At the DFT-PBEsol level, a Ba_Sr center in Pt3SrP (space group C2/m) (1 out of 6) shows an average DOS within approximately ±0.4 eV of the Fermi level of 0.378 states/eV per atom.

At the DFT-HSE06 level, Zn2SnSb2(100) surface (space group I4cm) (4.2 Å thick film) (remark: doubtful: it includes the strain energy of another functional's geometry) shows a surface energy of 0.37 J/m^2.

According to DFT-PBEsol, Al4Fe5W(101) surface (space group P4/mmm) (11.3 Å thick film) has an E_vac − EF of 4.23 eV.

According to DFT-PBEsol, a V_Fe[0] center in FeMnSi2 (space group P4/mmm) (calculated in a cell of 32 atoms) has an average DOS within approximately ±0.4 eV of the Fermi level of 0.775 states/eV per atom, a spin polarization ratio near the Fermi energy of -14.56 %, a net magnetic moment of the simulation cell (spin only) of 3.05 μB and a maximum atom-resolved spin moment of 0.390 μB.